Computed values

Compound	Symmetry	System	Functional	Remark	Result
GaAl4N5	I-4	(100) surface, 10.4 Å film	rev-vdW-DF2	-	calculated E_g^dir 0.874 eV
tetragonal Ti4RuFe3	P4/mmm, No. 123	(110) surface, thickness t = 6.3 Å	DFT (r2SCAN)	doubtful	mean nearest-neighbour distance 2.562 angstrom; slab thickness between the outermost nuclei 4.405 angstrom; smallest interatomic separation 2.544 angstrom
orthorhombic ZrTiN	Pmmn, No. 59	-	rMS-RPBEl	-	calculated energy band gap 0.00 eV
hexagonal Y3MnAl3SiGe	P-6, No. 174	-	TM	-	magnetic moment per atom 0.21 Bohr magnetons per atom
α-SrSiO3	C2/c	Ca substituting for Sr (site 2 of 2), 1 in 6	DFT (PBEsol)	-	calculated maximum gap around the Fermi energy 4.660 eV; calculated HOMO-LUMO gap 4.660 eV
monoclinic Pt2Pd8Bi	C2/m, No. 12	(100) surface, thickness t = 13.8 Å	hybrid DFT (HSE06)	-	work function 5.15 eV
monoclinic NbSnS2Se2	C2/m, No. 12	atomically thin sheet, 1-layer-thick film	PBEsol+DMFT	-	largest screened d-shell local moment in the paramagnetic phase 0.223 Bohr magnetons; max. instantaneous d moment 1.679 Bohr magnetons; quasiparticle mass renormalisation 1.149
monoclinic Ni2CuTe6	C2/m, No. 12	-	r²SCAN+D3(BJ)	-	D(E) averaged from about 0.4 eV below to about 0.4 eV above E_F 0.540 states/eV per atom
orthorhombic CrRu3	Imm2, No. 44	(100) surface, thickness t = 8.0 Å	DFT (PBEsol)	-	work function 4.42 eV
tetragonal CuIn2AsTe2	I-4m2, No. 119	(100) surface, thickness t = 8.7 Å	DFT (PBEsol)	-	VBM depth below vacuum 4.37 eV
trigonal Ca3PtGa3Sn2	P31m, No. 157	-	r²SCAN+D3(BJ)-ATM	-	D(E) averaged from about 0.4 eV below to about 0.4 eV above E_F 0.345 states/eV per atom
orthorhombic Ti2Al3	Fmmm, No. 69	-	MEAM (force field)	-	mean atomic volume 16.5 Å³ per atom
monoclinic Sn2Ge3S2Se3	Cm, No. 8	(010) surface, thickness t = 5.9 Å	DFT (PBEsol)	-	mean nearest-neighbour distance 2.485 angstrom; slab thickness between the outermost nuclei 4.104 angstrom; smallest interatomic separation 2.217 angstrom
tetragonal YPtAu2	I-4m2, No. 119	neutral Pt on the Y site, 36-atom simulation cell, with respect to the elemental phases	DFT (r2SCAN)	-	ΔE_f 3.37 eV
Cs2Y2S3Te	P3m1	neutral S vacancy (site 1 of 3), 32-atom cell	hybrid DFT (HSE06)	-	calculated maximum gap around the Fermi energy 1.011 eV; calculated HOMO-LUMO gap 0.417 eV; net magnetic moment of the simulation cell (spin only) 0.000 Bohr magnetons; max. atomic spin moment m_s 0.000 Bohr magnetons
orthorhombic TlPS3	Immm, No. 71	(110) surface, thickness t = 15.4 Å	DFT (PBEsol)	-	electron affinity (EA) 4.06 eV
tetragonal Y5Pd4In	P4/mmm, No. 123	(101) surface, thickness t = 3.4 Å	hybrid DFT (HSE06)	doubtful: it includes the strain energy of another functional's geometry	surface formation energy 1.37 J/m^2
monoclinic CaGa4	C2/m, No. 12	(010) surface, thickness t = 6.1 Å	DFT (r2SCAN)	-	surface formation energy 0.92 J/m^2
monoclinic Ag2Sn2SiGeSe8	C2, No. 5	-	DFT (PBEsol)	-	mean atomic volume 28.1 Å³ per atom
KCuSi2	P4/mmm	-	DFT (r2SCAN)	-	CBM effective mass 0.45 m₀
Na3N	Pm-3m	-	PBEsol+D3(BJ)	-	D(E) averaged from about 0.4 eV below to about 0.4 eV above E_F 0.654 states/eV per atom
BaTlAs	P3m1	(11-20) surface, 4.6 Å film	optB88-vdW	doubtful	work function 3.30 eV
Rb2NaRuF6	Fm-3m	(110) surface, 6.0 Å film	DFT (r2SCAN)	doubtful: the reference from which the result counts may be unsound	surface formation energy 0.40 J/m^2
monoclinic Cu2HfSe2Te	C2/m, No. 12	(110) surface, thickness t = 7.7 Å	DFT (r2SCAN)	-	electron affinity (EA) 4.11 eV